Simulation summary

SiAsH (P3m1, #156), on the lattice of SiPH; HSE06+D3(BJ); calculated E_g (direct): 4.148 eV
CsLaTi2O6 (C2/m, #12); SCAN; calculated E_g (direct): 3.904 eV